monoclinic MoNb2O8 in No. 12; r²SCAN; mean distance from the Nb site to its 5 nearest neighbours 1.948 Å